Relaxed structures from a DFT study of Si on Al's site near the interface of amorphous Al2O3 on amorphous SiO2

They can include metastable forms and reference structures, such as a clean host or a free molecule. Learned potentials proposed many of the starting structures, and made any amorphous part.

A periodic cell (Al51O148Si36, charge -1), relaxed in r2SCAN:
235
Lattice="11 0 0 0 11 0 0 0 24.3453" pbc="T T T"
Al 2.359 8.451 0.037
Si 5.2 1.354 0.25
O 0.954 1.972 0.249
O 2.908 6.437 0.24
Si 7.094 7.425 0.252
O 4.144 8.834 0.334
Si 8.845 5.165 0.449
O 2.224 10.298 0.584
Al 0.749 0.26 0.709
Al 5.921 4.77 0.681
Al 10.483 2.819 0.805
O 9.392 1.557 1.171
O 7.604 4.367 1.201
O 6.05 6.556 1.176
Al 9.817 7.765 1.242
O 8.067 8.318 1.256
Al 3.708 10.133 1.547
O 2.812 3.391 1.637
O 5.038 0.242 1.717
O 9.542 6.036 1.669
O 1.858 8.067 1.711
Al 2.429 6.436 1.958
Al 4.46 2.928 2.126
O 5.391 4.42 2.332
O 10.974 3.49 2.372
O 0.537 10.932 2.487
Al 8.483 1.285 2.578
O 10.504 8.559 2.588
O 1.251 5.468 2.774
Al 7.386 9.099 2.844
O 7.447 10.858 2.756
Al 5.476 6.688 2.946
Al 1.224 9.276 2.851
Al 1.662 3.62 3.012
Al 10.407 5.119 2.961
O 5.832 8.387 3.041
O 7.101 2.324 3.148
Al 7.172 4.164 3.08
Al 5.899 0.913 3.228
O 3.694 6.497 3.236
O 3.02 9.961 3.16
O 4.481 2.055 3.702
O 8.843 4.378 3.701
Al 0.309 0.951 3.918
O 1.7 1.993 3.875
O 9.566 1.359 3.985
O 6.518 5.678 4.058
O 8.407 8.401 4.092
O 10.255 6.268 4.302
Al 10.215 8.008 4.312
O 2.76 4.093 4.383
O 0.985 8.59 4.49
Al 3.867 10.32 4.65
O 5.559 10.847 4.658
Al 3.086 5.748 4.783
Al 3.179 2.373 4.964
Al 9.18 5.209 5.326
Al 9.385 2.362 5.433
O 10.897 3.207 5.466
O 0.25 10.939 5.451
O 3.02 0.554 5.613
O 3.584 8.823 5.584
O 4.453 5.701 5.839
Al 6.282 5.964 5.839
Al 7.918 8.25 5.805
Al 1.896 8.348 5.928
O 8.378 3.679 6.066
O 8.11 6.434 6.106
O 2.024 6.603 6.092
O 7.979 10.062 6.111
Al 6.503 0.06 6.2
O 6.153 7.736 6.23
O 9.869 8.38 6.169
Al 9.712 10.429 6.431
Al 1.609 0.171 6.569
O 6.561 1.693 6.624
O 3.529 2.995 6.685
O 10.354 5.451 6.708
O 9.462 1.226 6.773
Al 4.743 8.554 6.867
Al 10.997 3.886 7.037
O 6.132 4.631 7.107
Al 7.132 3.184 7.177
Al 4.354 4.557 7.283
O 1.704 9.519 7.326
O 5.601 10.028 7.25
Al 9.779 6.88 7.562
O 1.278 1.45 7.72
O 1.55 4.233 7.707
Al 1.827 5.952 7.786
O 10.143 10.462 8.183
Al 10.511 1.296 8.335
Al 2.525 2.809 8.252
O 3.518 5.869 8.341
O 10.14 3.094 8.399
O 0.452 6.954 8.436
O 8.76 8.105 8.504
O 4.007 8.749 8.508
O 8.733 5.678 8.764
O 7.38 3.281 8.987
O 4.255 3.613 8.989
Al 2.431 9.379 8.991
Al 5.716 9.607 8.984
Al 8.941 9.698 9.21
O 7.329 10.387 9.317
Al 9.001 4.034 9.364
Al 7.753 6.987 9.409
O 6.229 7.916 9.629
O 5.056 0.106 9.719
Al 5.838 3.646 9.84
O 1.93 2.721 9.95
O 2.429 10.845 9.968
Al 3.699 5.324 10.129
O 10.832 1.014 10.185
O 1.741 5.446 10.218
Al 0.67 6.871 10.209
O 1.891 8.203 10.29
O 5.615 5.284 10.404
Al 6.669 0.633 10.511
Al 1.58 1.227 10.811
O 9.514 9.846 10.83
O 8.291 1.21 10.94
O 9.811 4.14 10.911
O 5.915 2.395 11.111
O 7.786 6.729 11.145
O 3.999 6.862 11.115
Al 4.02 10.809 11.107
Si 9.649 0.392 11.207
Al 5.855 6.963 11.216
O 10.329 7.235 11.192
Al 1.507 3.947 11.294
Si 2.918 7.968 11.611
O 3.325 4.137 11.69
O 3.674 9.309 11.885
O 5.814 10.898 11.942
O 3.091 0.97 12.067
O 0.939 2.338 12.204
O 7.603 3.966 12.23
Si 9.061 7.057 12.153
Si 9.186 4.271 12.4
Si 6.444 2.947 12.6
O 10.182 0.589 12.723
O 0.915 4.909 12.665
O 1.992 7.354 12.767
O 6.013 7.754 12.786
O 9.269 5.734 13.06
O 8.583 8.223 13.165
Si 10.78 1.978 13.321
O 5.324 3.854 13.337
Si 3.717 4.018 13.281
O 9.722 3.165 13.418
Si 6.099 0.229 13.5
O 6.865 1.675 13.512
Si 1.663 5.969 13.587
Si 3.245 1.096 13.7
Si 7.079 8.392 13.805
O 3.121 2.681 14.007
O 3.108 5.311 14.048
O 6.9 10 14.127
O 4.659 0.488 14.188
O 2.132 0.198 14.443
O 0.743 6.41 14.82
O 0.149 1.72 14.864
O 6.998 7.701 15.268
Si 1.089 0.642 15.605
Si 0.035 6.529 16.248
O 0.283 10.402 16.21
O 9.851 5.441 16.467
O 10.392 8.006 16.452
O 1.905 1.373 16.766
Si 6.86 7.816 16.869
O 5.416 7.232 17.316
Si 10.703 9.35 17.294
O 7.08 9.4 17.299
O 1.167 6.298 17.367
O 8.171 1.171 17.577
O 7.84 6.729 17.557
O 1.663 3.759 17.706
Si 8.867 5.507 17.764
O 8.199 4.005 17.909
O 3.176 8.228 17.913
Si 1.839 2.221 18.122
O 9.429 9.956 18.057
Si 7.951 10.58 18.066
Si 1.86 5.23 18.342
O 3.43 5.651 18.408
Si 4.227 7.08 18.373
O 0.713 8.998 18.489
Si 7.998 2.514 18.552
O 3.237 2.056 18.923
O 9.744 6.012 19.035
Si 2.234 8.998 18.967
O 2.728 10.515 19.023
O 0.681 1.607 19.107
O 6.483 2.283 19.121
O 7.243 10.779 19.522
O 9.006 2.438 19.838
O 1.095 5.193 19.776
Si 3.29 0.747 19.884
O 4.737 7.355 19.903
Si 6.293 0.982 20.097
O 4.799 0.425 20.227
Si 10.645 5.684 20.348
O 2.386 8.248 20.391
Si 0.695 1.31 20.728
O 2.248 0.991 21.116
O 9.668 4.665 21.138
Si 3.722 7.692 21.144
O 10.697 0.157 21.234
Si 9.584 3.078 21.233
O 10.988 6.79 21.434
O 0.134 2.635 21.451
O 6.623 1.451 21.568
O 3.458 6.369 22.021
O 4.349 8.882 22.056
O 9.884 8.926 22.09
O 8.689 2.624 22.487
Si 9.939 10.472 22.52
Si 0.002 7.873 22.624
O 8.441 0.04 22.753
Si 7.627 1.434 22.811
O 1.508 8.383 22.902
O 2.404 4.201 23.27
Si 3.415 5.435 23.352
Si 5.112 9.32 23.411
O 6.428 8.358 23.506
O 5.414 10.848 23.623
O 4.914 4.898 23.669
O 3.752 1.669 23.886
O 8.005 6.257 23.897
O 10.709 10.539 23.915
O 6.76 1.819 24.123
O 10.505 7.399 24.083
O 9.934 4.191 24.22
Al 2.509 2.797 24.274

A periodic cell (Al51O148Si36, net moment 1 μB), relaxed in r2SCAN:
235
Lattice="11 0 0 0 11 0 0 0 24.3453" pbc="T T T"
Al 2.366 8.441 0.019
Si 5.234 1.093 0.113
O 2.892 6.424 0.223
Si 7.141 7.434 0.241
O 0.984 1.942 0.259
O 4.179 8.767 0.332
Si 8.881 5.164 0.427
O 2.325 10.307 0.563
Al 0.828 0.23 0.722
Al 5.958 4.845 0.652
Al 10.506 2.812 0.797
O 9.369 1.589 1.14
O 7.621 4.367 1.157
O 6.077 6.588 1.176
Al 9.852 7.766 1.239
O 8.101 8.339 1.234
O 5.054 0.274 1.63
Al 3.764 10.047 1.58
O 2.792 3.38 1.654
O 9.547 6.039 1.661
O 1.89 8.084 1.707
Al 2.428 6.434 1.949
Al 4.383 2.953 2.243
O 5.416 4.343 2.243
O 10.977 3.49 2.365
O 0.593 10.917 2.491
Al 8.495 1.31 2.564
O 10.528 8.55 2.598
O 7.452 10.879 2.728
O 1.259 5.468 2.784
Al 7.416 9.123 2.827
Al 5.474 6.781 2.94
Al 1.243 9.257 2.881
Al 1.641 3.622 3.042
Al 7.176 4.175 3.044
Al 10.398 5.117 2.958
O 5.815 8.482 2.955
O 7.094 2.331 3.122
Al 5.927 0.912 3.241
O 3.709 6.503 3.214
O 3.064 9.95 3.177
O 4.478 2.006 3.724
O 8.829 4.388 3.678
Al 0.321 0.928 3.924
O 1.693 2 3.902
O 9.584 1.364 3.965
O 6.474 5.696 3.989
O 8.404 8.395 4.073
O 2.823 4.081 4.34
O 10.264 6.255 4.299
Al 10.222 7.994 4.323
O 1.003 8.568 4.505
O 5.577 10.833 4.649
Al 3.884 10.309 4.687
Al 3.091 5.747 4.78
Al 3.171 2.356 4.997
Al 9.191 5.194 5.329
Al 9.399 2.364 5.425
O 10.884 3.264 5.44
O 0.259 10.921 5.445
O 3.021 0.543 5.625
O 3.592 8.806 5.598
O 4.458 5.703 5.826
Al 6.281 5.957 5.806
Al 7.922 8.235 5.798
O 8.376 3.668 6.044
O 8.086 6.413 6.044
Al 1.904 8.328 5.954
O 2.029 6.582 6.101
O 7.99 10.054 6.094
Al 6.517 0.048 6.207
O 6.15 7.736 6.193
O 9.866 8.366 6.161
Al 9.715 10.426 6.432
Al 1.607 0.157 6.584
O 6.569 1.688 6.595
O 3.528 2.997 6.679
O 10.344 5.463 6.717
O 9.484 1.226 6.754
Al 4.752 8.534 6.885
Al 0 3.9 7.037
O 6.136 4.622 7.072
Al 7.134 3.178 7.166
O 5.607 10.017 7.246
Al 4.364 4.559 7.283
O 1.706 9.51 7.336
Al 9.804 6.887 7.593
O 1.279 1.456 7.709
O 1.558 4.231 7.7
Al 1.843 5.946 7.821
O 10.143 10.466 8.179
Al 10.517 1.301 8.34
Al 2.533 2.81 8.26
O 3.544 5.873 8.338
O 10.136 3.098 8.385
O 0.466 6.965 8.442
O 8.76 8.113 8.495
O 4.009 8.752 8.513
O 8.732 5.687 8.755
O 7.377 3.286 8.972
O 4.263 3.606 8.975
Al 2.437 9.383 9.007
Al 5.717 9.616 8.991
Al 8.941 9.704 9.213
O 7.331 10.398 9.309
Al 8.997 4.039 9.358
Al 7.752 6.995 9.407
O 6.23 7.922 9.621
O 5.057 0.114 9.719
Al 5.84 3.647 9.839
O 1.932 2.722 9.949
O 2.432 10.855 9.968
Al 3.711 5.334 10.138
O 10.836 1.021 10.181
O 1.753 5.451 10.186
Al 0.68 6.878 10.222
O 1.899 8.208 10.3
O 5.617 5.289 10.395
Al 6.672 0.644 10.515
Al 1.583 1.232 10.822
O 9.517 9.856 10.829
O 8.296 1.221 10.932
O 9.807 4.147 10.901
O 5.915 2.402 11.11
O 7.785 6.737 11.14
O 4.004 6.867 11.124
Al 4.028 10.822 11.116
Si 9.652 0.401 11.207
Al 5.861 6.97 11.22
O 10.324 7.244 11.178
Al 1.509 3.953 11.284
Si 2.926 7.977 11.624
O 3.323 4.148 11.686
O 3.684 9.318 11.886
O 5.815 10.911 11.944
O 3.083 0.969 12.079
Si 9.062 7.067 12.148
O 0.939 2.354 12.202
O 7.601 3.977 12.222
Si 9.184 4.281 12.394
Si 6.442 2.961 12.601
O 0.906 4.936 12.63
O 10.187 0.601 12.72
O 1.99 7.368 12.773
O 6.02 7.769 12.784
O 9.268 5.744 13.052
O 8.59 8.239 13.153
Si 10.781 1.992 13.32
O 5.319 3.871 13.332
Si 3.712 4.027 13.282
O 9.723 3.179 13.413
Si 6.102 0.242 13.504
O 6.864 1.69 13.513
Si 1.646 5.977 13.58
Si 3.244 1.102 13.714
Si 7.089 8.408 13.8
O 3.121 2.689 14.009
O 3.086 5.314 14.047
O 6.908 10.014 14.126
O 4.661 0.496 14.191
O 2.139 0.211 14.475
O 0.702 6.402 14.801
O 0.149 1.732 14.863
O 7.022 7.715 15.261
Si 1.063 0.637 15.612
Si 10.987 6.524 16.227
O 0.244 10.383 16.174
O 10.337 7.996 16.439
O 9.806 5.434 16.462
O 1.828 1.334 16.828
Si 6.847 7.827 16.857
O 1.125 6.3 17.343
O 5.384 7.26 17.265
Si 10.669 9.341 17.27
O 7.062 9.406 17.307
O 8.143 1.18 17.615
O 7.795 6.724 17.569
O 1.666 3.756 17.701
Si 8.833 5.511 17.767
O 3.18 8.3 17.921
O 8.178 4.007 17.954
O 9.415 9.967 18.054
Si 7.933 10.579 18.077
Si 1.82 2.227 18.151
Si 1.836 5.24 18.311
Si 4.204 7.106 18.326
O 3.398 5.685 18.354
O 0.687 8.979 18.459
Si 7.975 2.517 18.593
O 3.235 2.032 18.918
O 9.725 6.034 19.023
Si 2.188 8.991 18.985
O 0.675 1.687 19.198
O 6.469 2.281 19.191
O 2.617 10.513 19.193
O 7.229 10.764 19.543
O 1.082 5.203 19.757
Si 3.27 0.772 19.938
O 8.981 2.432 19.889
O 4.723 7.317 19.868
Si 6.279 0.956 20.128
O 4.778 0.41 20.253
Si 10.636 5.707 20.323
O 2.338 8.147 20.364
Si 0.708 1.361 20.808
O 9.667 4.692 21.131
Si 3.683 7.601 21.09
O 2.281 1.132 21.195
O 10.811 0.117 21.302
Si 9.533 3.117 21.267
O 10.973 6.816 21.413
O 6.6 1.37 21.627
O 0.045 2.611 21.579
O 3.437 6.289 21.988
O 4.307 8.773 22.036
O 9.861 8.935 22.152
O 8.556 2.761 22.509
Si 10.999 7.869 22.622
Si 10.001 10.478 22.571
O 8.539 0.138 22.799
Si 7.639 1.468 22.829
O 1.505 8.393 22.893
O 2.39 4.173 23.278
Si 3.399 5.406 23.344
Si 5.091 9.189 23.36
O 6.46 8.333 23.471
O 5.342 10.746 23.492
O 4.899 4.872 23.684
O 8.024 6.253 23.882
O 3.874 1.786 23.985
O 10.746 10.491 23.986
O 10.537 7.362 24.085
O 6.723 1.728 24.171
O 9.982 4.195 24.212
Al 2.511 2.799 24.297

A periodic cell (Al51O148Si36, charge -1), relaxed in r2SCAN:
235
Lattice="11 0 0 0 11 0 0 0 24.3453" pbc="T T T"
O 3.642 1.16 0.024
Si 5.439 1.189 0.048
Al 2.55 2.578 0.013
Al 2.105 8.771 0.024
O 0.903 1.959 0.232
O 3.865 9.207 0.167
O 3.059 6.067 0.337
Si 7.042 7.379 0.262
Si 8.852 5.204 0.435
Al 5.936 4.571 0.661
O 5.371 2.763 0.765
Al 10.534 2.924 0.793
O 1.762 10.362 0.787
Al 0.224 0.386 0.877
O 9.592 1.505 1.234
O 7.668 4.344 1.209
O 6.091 6.469 1.202
Al 9.811 7.799 1.171
O 8.056 8.325 1.195
Al 3.527 10.716 1.245
O 5.279 0.347 1.569
O 1.886 8.037 1.619
O 2.811 3.283 1.667
O 9.564 6.069 1.654
Al 2.506 6.45 1.928
Al 4.424 3.103 2.303
O 0.008 3.56 2.36
O 5.439 4.51 2.429
O 10.548 8.624 2.468
Al 8.585 1.282 2.636
O 0.372 0.039 2.661
Al 1.293 9.431 2.661
O 7.56 10.853 2.738
O 1.334 5.49 2.836
Al 7.437 9.084 2.807
Al 5.538 6.633 2.938
O 3.093 10.231 2.945
Al 1.69 3.647 3.03
Al 10.464 5.203 2.951
O 7.167 2.337 3.067
Al 7.254 4.201 3.094
O 5.924 8.33 3.057
Al 6.011 0.894 3.169
O 3.748 6.545 3.234
O 4.543 1.996 3.652
O 8.924 4.419 3.71
O 1.73 2.057 3.928
Al 0.307 1.06 4.08
O 9.545 1.419 4.088
O 6.626 5.687 4.114
O 8.492 8.448 4.056
Al 10.303 8.111 4.225
O 2.958 4.089 4.285
O 10.292 6.358 4.277
O 1.071 8.709 4.354
Al 3.904 10.377 4.499
O 5.624 10.848 4.593
Al 3.146 5.775 4.737
Al 3.24 2.368 4.968
Al 9.212 5.283 5.304
O 10.951 3.09 5.539
O 3.63 8.885 5.459
O 0.287 10.991 5.54
O 3.079 0.566 5.573
Al 9.372 2.365 5.554
O 4.486 5.743 5.839
Al 7.985 8.297 5.763
Al 1.941 8.4 5.813
Al 6.318 6.015 5.861
O 2.058 6.648 6.019
Al 6.552 0.092 6.149
O 8.426 3.75 6.099
O 9.953 8.446 6.131
O 8.028 10.09 6.101
O 8.189 6.504 6.153
O 6.203 7.792 6.195
O 6.633 1.752 6.498
Al 9.767 10.419 6.47
Al 1.694 0.182 6.587
O 3.566 3.02 6.668
O 10.425 5.457 6.657
Al 4.776 8.638 6.769
O 9.45 1.216 6.87
Al 0.033 3.888 7.053
O 6.158 4.678 7.122
Al 7.147 3.226 7.168
O 5.629 10.098 7.217
Al 4.374 4.594 7.279
O 1.78 9.51 7.28
Al 9.801 6.88 7.524
O 1.347 1.447 7.749
O 1.593 4.253 7.693
Al 1.848 5.986 7.71
O 10.214 10.442 8.217
Al 2.562 2.827 8.265
O 3.518 5.88 8.334
Al 10.563 1.289 8.365
O 10.192 3.103 8.421
O 0.478 6.946 8.413
O 4.057 8.754 8.434
O 8.805 8.106 8.492
O 8.771 5.67 8.744
Al 5.747 9.6 8.944
O 7.391 3.277 8.976
O 4.27 3.616 8.979
Al 2.478 9.36 8.962
Al 8.979 9.692 9.215
O 7.36 10.38 9.303
Al 9.021 4.028 9.361
Al 7.792 6.987 9.391
O 6.261 7.909 9.611
O 5.079 0.076 9.723
Al 5.85 3.639 9.845
O 1.956 2.713 9.963
O 2.459 10.822 9.961
Al 3.699 5.325 10.128
O 10.856 1.006 10.207
O 1.758 5.433 10.247
Al 0.694 6.856 10.187
O 1.926 8.185 10.269
O 5.625 5.276 10.4
Al 6.689 0.608 10.516
Al 1.609 1.21 10.819
O 9.526 9.835 10.846
O 8.305 1.196 10.948
O 9.803 4.124 10.917
O 5.926 2.384 11.113
O 7.813 6.719 11.127
O 4.019 6.856 11.11
Al 4.038 10.784 11.114
Si 9.664 0.38 11.222
Al 5.879 6.955 11.198
O 10.355 7.221 11.183
Al 1.526 3.934 11.311
Si 2.929 7.949 11.613
O 3.34 4.123 11.707
O 3.68 9.29 11.901
O 5.822 10.884 11.948
O 3.088 0.927 12.09
Si 9.083 7.045 12.144
O 0.954 2.323 12.216
O 7.604 3.957 12.252
Si 9.189 4.257 12.409
Si 6.446 2.932 12.61
O 10.192 0.577 12.738
O 0.917 4.882 12.683
O 2 7.328 12.766
O 6.035 7.738 12.774
O 9.282 5.724 13.056
O 8.598 8.202 13.167
Si 10.792 1.968 13.331
Si 3.72 3.999 13.3
O 9.732 3.153 13.425
O 5.327 3.833 13.356
Si 6.104 0.209 13.508
O 6.866 1.657 13.52
Si 1.659 5.949 13.6
Si 3.243 1.067 13.727
Si 7.092 8.372 13.804
O 3.127 2.656 14.021
O 3.103 5.289 14.069
O 6.913 9.981 14.126
O 4.663 0.458 14.197
O 2.142 0.184 14.509
O 0.725 6.387 14.829
O 0.15 1.701 14.876
O 6.987 7.688 15.271
Si 1.043 0.596 15.635
Si 10.97 6.488 16.239
O 0.208 10.344 16.185
O 10.309 7.958 16.441
O 9.786 5.395 16.453
O 1.778 1.281 16.875
Si 6.814 7.778 16.873
O 5.358 7.194 17.291
Si 10.638 9.297 17.286
O 7.031 9.354 17.339
O 1.075 6.255 17.384
O 8.153 1.125 17.635
O 7.777 6.673 17.56
O 1.593 3.704 17.724
Si 8.806 5.45 17.757
O 8.147 3.946 17.912
O 3.166 8.246 17.948
O 9.381 9.905 18.084
Si 7.901 10.536 18.111
Si 1.734 2.179 18.197
Si 1.78 5.183 18.347
O 3.346 5.62 18.36
Si 4.172 7.034 18.355
O 0.661 8.915 18.462
Si 7.917 2.475 18.586
O 3.138 1.985 18.979
O 9.675 5.933 19.038
Si 2.156 8.913 19.015
O 6.37 2.228 19.061
O 0.58 1.642 19.232
O 2.552 10.443 19.237
O 7.157 10.757 19.554
O 1.022 5.124 19.79
O 8.844 2.431 19.94
O 4.688 7.206 19.896
Si 3.18 0.712 19.984
Si 6.187 0.968 20.091
O 4.704 0.376 20.261
Si 10.572 5.632 20.357
O 2.306 8.037 20.368
Si 0.593 1.306 20.847
Si 3.656 7.518 21.129
O 2.171 1.056 21.232
O 9.598 4.645 21.196
O 10.676 0.07 21.31
Si 9.401 3.067 21.35
O 10.924 6.795 21.385
O 6.487 1.56 21.53
O 10.928 2.556 21.615
O 4.285 8.765 21.965
O 3.376 6.237 22.057
O 9.727 8.884 22.105
Si 9.778 10.436 22.533
O 8.298 0.079 22.64
O 8.45 2.68 22.61
Si 10.921 7.875 22.574
O 1.402 8.489 22.841
Si 7.389 1.422 22.863
O 2.795 3.858 23.238
Si 4.991 9.28 23.309
O 5.471 10.801 23.349
Si 3.589 5.263 23.363
O 5.175 4.986 23.526
O 6.242 8.292 23.59
O 8.018 6.28 23.878
O 10.521 7.349 24.041
O 10.43 10.471 23.994
O 9.945 4.234 24.186

A periodic cell (Al51O148Si36, charge -1), relaxed in r2SCAN:
235
Lattice="11 0 0 0 11 0 0 0 24.3453" pbc="T T T"
Al 2.374 8.457 0.017
O 2.921 6.446 0.22
Si 7.121 7.335 0.238
O 1.014 1.958 0.251
O 4.168 8.866 0.339
Si 8.891 5.135 0.46
O 2.236 10.314 0.538
Al 0.759 0.255 0.687
Al 5.937 4.565 0.692
Al 10.534 2.811 0.791
O 5.528 2.755 0.902
O 9.378 1.6 1.156
O 6.112 6.471 1.165
Al 9.835 7.753 1.24
O 8.082 8.283 1.224
O 7.671 4.346 1.253
Al 3.757 10.27 1.448
O 5.093 0.434 1.584
O 2.877 3.324 1.635
O 9.595 6.016 1.676
O 1.874 8.077 1.692
Al 2.468 6.461 1.951
Al 4.464 3.099 2.321
O 0.031 3.478 2.36
O 5.419 4.563 2.46
O 0.577 10.953 2.475
Al 8.522 1.276 2.582
O 10.529 8.581 2.568
O 7.469 10.84 2.709
O 1.315 5.452 2.779
Al 7.408 9.059 2.815
Al 1.268 9.297 2.816
Al 5.538 6.582 2.918
Al 1.708 3.602 2.993
Al 10.47 5.116 2.963
O 5.881 8.307 3.032
Al 7.267 4.177 3.115
O 3.106 10.025 3.079
Al 5.957 0.904 3.195
O 7.146 2.321 3.174
O 3.726 6.514 3.23
O 4.542 2.031 3.707
O 8.942 4.339 3.729
Al 0.351 0.956 3.922
O 1.747 1.996 3.885
O 9.605 1.349 3.98
O 6.662 5.682 4.116
O 8.442 8.41 4.081
O 2.895 4.07 4.305
O 10.291 6.288 4.29
Al 10.254 8.034 4.291
O 1.043 8.607 4.454
Al 3.91 10.306 4.609
O 5.603 10.833 4.619
Al 3.14 5.743 4.756
Al 3.221 2.348 4.973
Al 9.221 5.23 5.325
Al 9.419 2.374 5.419
O 0.295 10.943 5.444
O 10.954 3.179 5.469
O 3.62 8.816 5.549
O 3.067 0.536 5.596
O 4.499 5.697 5.827
Al 7.96 8.269 5.796
Al 6.333 5.972 5.863
Al 1.932 8.339 5.903
O 8.421 3.693 6.077
O 2.059 6.59 6.062
O 9.918 8.42 6.141
O 8.007 10.074 6.103
Al 6.528 0.066 6.18
O 8.191 6.466 6.161
O 6.199 7.741 6.236
Al 9.749 10.428 6.415
Al 1.654 0.16 6.562
O 6.581 1.705 6.589
O 3.551 2.996 6.671
O 10.409 5.441 6.694
O 9.493 1.228 6.756
Al 4.773 8.559 6.842
Al 0.027 3.867 7.036
O 6.165 4.637 7.123
Al 7.162 3.183 7.172
O 5.614 10.043 7.231
Al 4.381 4.558 7.278
O 1.742 9.505 7.309
Al 9.78 6.857 7.543
O 1.316 1.436 7.716
O 1.578 4.22 7.707
Al 1.839 5.944 7.759
O 10.164 10.461 8.171
Al 10.539 1.286 8.326
Al 2.554 2.801 8.259
O 3.529 5.859 8.332
O 10.166 3.084 8.398
O 0.469 6.946 8.42
O 8.78 8.1 8.486
O 4.032 8.74 8.484
O 8.76 5.667 8.761
O 7.399 3.268 8.984
O 4.271 3.596 8.977
Al 2.455 9.364 8.985
Al 5.729 9.602 8.969
Al 8.955 9.695 9.189
O 7.34 10.384 9.302
Al 9.021 4.021 9.36
Al 7.776 6.984 9.399
O 6.247 7.908 9.616
O 5.062 0.085 9.725
Al 5.853 3.636 9.835
O 1.949 2.704 9.955
O 2.443 10.828 9.97
Al 3.701 5.316 10.128
O 10.844 1.003 10.179
O 1.75 5.432 10.22
Al 0.681 6.858 10.193
O 1.907 8.188 10.284
O 5.619 5.273 10.394
Al 6.675 0.619 10.512
Al 1.59 1.21 10.817
O 9.524 9.833 10.812
O 8.298 1.194 10.941
O 9.819 4.123 10.909
O 5.919 2.385 11.107
O 7.798 6.715 11.132
O 4.006 6.85 11.113
Al 4.027 10.792 11.121
Si 9.658 0.376 11.197
Al 5.866 6.954 11.201
O 10.34 7.219 11.181
Al 1.513 3.934 11.297
Si 2.921 7.95 11.617
O 3.329 4.127 11.695
O 3.678 9.289 11.894
O 5.813 10.893 11.946
O 3.076 0.93 12.098
Si 9.071 7.043 12.143
O 0.941 2.327 12.204
O 7.604 3.959 12.221
Si 9.188 4.256 12.395
Si 6.444 2.942 12.598
O 10.193 0.568 12.712
O 0.911 4.893 12.665
O 1.99 7.336 12.77
O 6.025 7.753 12.765
O 9.274 5.721 13.052
O 8.593 8.209 13.155
Si 10.779 1.961 13.315
O 5.325 3.851 13.336
Si 3.717 4.01 13.287
O 9.716 3.145 13.41
Si 6.105 0.221 13.504
O 6.865 1.67 13.512
Si 1.647 5.954 13.596
Si 3.245 1.08 13.732
Si 7.087 8.383 13.792
O 3.129 2.67 14.014
O 3.095 5.298 14.057
O 6.915 9.991 14.117
O 4.667 0.473 14.198
O 2.153 0.208 14.532
O 0.707 6.385 14.822
O 0.133 1.7 14.858
O 6.988 7.685 15.25
Si 1.048 0.634 15.646
Si 10.966 6.522 16.238
O 0.241 10.373 16.209
O 10.305 7.995 16.421
O 9.791 5.426 16.479
Si 6.818 7.812 16.849
O 1.76 1.374 16.865
O 5.349 7.268 17.272
Si 10.64 9.322 17.286
O 7.051 9.395 17.269
O 1.088 6.333 17.374
O 8.144 1.168 17.626
O 7.765 6.706 17.557
O 1.633 3.803 17.704
Si 8.801 5.491 17.776
O 8.137 3.988 17.937
O 3.169 8.355 17.946
O 9.381 9.945 18.065
Si 7.9 10.568 18.071
Si 1.74 2.278 18.184
Si 1.792 5.274 18.351
O 3.351 5.734 18.397
Si 4.178 7.146 18.354
O 0.645 8.924 18.472
Si 7.911 2.507 18.597
O 3.145 2.068 18.96
Si 2.144 9.008 19.01
O 6.373 2.244 19.092
O 9.668 5.999 19.052
O 0.571 1.783 19.221
O 2.474 10.558 19.195
O 7.131 10.74 19.499
O 1.023 5.199 19.785
O 8.847 2.456 19.939
O 4.718 7.359 19.883
Si 3.162 0.791 19.961
Si 6.179 0.943 20.072
O 4.676 0.389 20.208
Si 10.572 5.69 20.369
O 2.336 8.175 20.384
Si 0.58 1.376 20.819
Si 3.685 7.634 21.121
O 10.7 0.09 21.221
O 2.16 1.153 21.205
O 9.604 4.681 21.181
Si 9.371 3.111 21.353
O 10.924 6.828 21.423
O 6.516 1.408 21.538
O 10.876 2.558 21.66
O 3.429 6.307 21.989
O 4.306 8.807 22.06
O 9.808 8.94 22.167
Si 9.888 10.506 22.531
O 8.352 2.786 22.57
Si 10.972 7.895 22.631
O 8.429 0.171 22.733
Si 7.409 1.449 22.884
O 1.485 8.411 22.894
O 2.483 4.154 23.299
Si 3.459 5.421 23.355
Si 5.137 9.202 23.378
O 6.429 8.231 23.467
O 5.513 10.726 23.528
O 4.97 4.962 23.673
O 3.851 1.594 23.854
O 8.077 6.209 23.884
O 10.669 10.576 23.925
O 10.54 7.382 24.094
O 9.986 4.175 24.21
Si 5.397 1.282 24.315
Al 2.604 2.724 24.256
